With r2SCAN, we obtain for cubic MoCo4Pt (F-43m, no. 216) (remark: doubtful) a lattice constant a of 6.650 Å.